First-principles data

- BaClP (space group I4mm, no. 107): optB88-vdW (remark: without LO-TO splitting) top optical phonon 318 cm-1